First-principles data

[r²SCAN] Fe5NiGa2 in I4/mmm, (100) plane strained biaxially by -2%: lowest optical phonon at the zone centre (negative if imaginary) = 104.6 cm⁻¹
[PET-OMAD-S (machine-learned potential)] Zn3In2O6 in R3m (remark: without LO-TO splitting): highest zone-center phonon = 707 cm-1
[PBEsol] BaTa2O6 in P-31m, (11-20) plane strained biaxially by +3%: energy relative to the unstrained cell = 10.90 meV/atom, mean in-plane stress, positive in tension = 3.729 GPa
[PBEsol] Zr4C2SSe in P-6m2: bulk modulus = 174 GPa